AlIn₂N₆Sc₃ (P31m), at the lattice parameters of Ga₃AlIn₂N₆ by GGA-PBEsol => average nearest-neighbor distance 1.947 angstrom, avg. NN distance at the Sc site (4 neighbors) 2.014 angstrom